Simulation summary

At the harmonic transition-state theory on RPBE//rev-vdW-DF2 level, the reaction CH3CCH* + O* → CH2CCH* + OH* on Ir(100) shows a log10 of the forward rate constant in s⁻¹ at 200 °C, per site at unit coverages of 1.0, a log10 of the forward rate constant in s⁻¹ at 300 °C, per site at unit coverages of 3.0, a log10 of the forward rate constant in s⁻¹ at 400 °C, per site at unit coverages of 4.5 and a log10 of the reverse rate coefficient in s⁻¹ per surface site at 300 °C, for unit coverages of the reacting species of 3.3.